Calculated properties

Calculations on Hf5MoIn2 (I4/mmm) with DFT (r2SCAN) yield a Hf 5d orbital occupancy per atom of 3.0, a centroid of the occupied Hf 5d PDOS (E_F = 0) of -1.62 eV, a Mo 4d orbital occupancy per atom of 5.3, a centroid of the occupied Mo 4d PDOS (E_F = 0) of -1.50 eV, an In 5s orbital occupancy per atom of 1.1 and a centroid of the occupied In 5s PDOS (E_F = 0) of -6.16 eV.